Task: estimate the r2SCAN+rVV10 result for the (0001) trigonal YAlSiTe surface in P-3m1.
Answer: vacuum work function 5.7 eV

Q: What does RPBE give for the (001) monoclinic NiPt3Zn4 surface in P2/m?
A: The RPBE adsorption energy of C is 3.69 eV, the RPBE-calculated adsorption energy E_ads for CH3 is 0.96 eV and the E_ads(C) − E_ads(CH3) (RPBE) is 2.73 eV.

Q: What does r2SCAN+rVV10 give for Na2Mo3Te4 in P-1?
A: The shear elastic modulus is 19 GPa and the modulus of elasticity in tension is 47 GPa.

Q: What does r2SCAN+rVV10, against HSE06's band edges give for a hydrogen interstitial defect (H_i) in rhombohedral CdSnTe2 in R3m?
A: The defect donor level below the conduction band edge is 0.74 eV, the acceptor level position above E_v is 0.48 eV, the energy separation between the deepest defect level and the nearest band edge is 0.48 eV and the formation energy of interstitial H⁺ with the Fermi level at the valence band maximum is 1.21 eV.

Q: What does the study of a defect (r2SCAN, against HSE06's band edges, with one trapped carrier's self-interaction removed) give for a sodium interstitial defect (Na_i) in monoclinic BaLaRhTiO6 in P2_1/m?
A: The E_f(defect) at E_F = (E_V + E_C)/2 for the most favorable chemical potentials is 4.19 eV and the mid-gap formation enthalpy ΔH_f of the Na interstitial (Δμ_Na = 0 relative to the element) is 2.51 eV.

Task: estimate the DFT-r2SCAN result for the (110) tetragonal CdAl2GeAs4 surface in P-42m.
Answer: surface energy γ 0.7 J m⁻²

Task: estimate the DFT-r2SCAN result for a helium interstitial defect (He_i) in tetragonal La3V2N6 in I4/mmm.
Answer: interstitial helium binding energy -1.19 eV, ΔV on adding one He atom 4.0 Å³ and change in total cell magnetisation on addition of one helium atom 0.00 μB

Task: estimate the DFT-r2SCAN result for the (111) tetragonal Nb4FeGa surface in P4/mcc.
Answer: vacuum work function 4.1 eV